Task: estimate the MEAM (force field) result for AlN [#194] (initially NiAs-type).
Answer: E − EWZ 222.7 meV per atom

Task: estimate the r²SCAN+D3(BJ) result for GaN [#194].
Answer: E − EWZ 529.8 meV per atom

Task: estimate the revPBE result for BCT-ZnO.
Answer: E − EWZ 33.49 meV per atom

Task: estimate the rSCAN result for zinc-blende InN (remark: doubtful: it includes the strain energy of another functional's geometry).
Answer: E − EWZ 12.82 meV per atom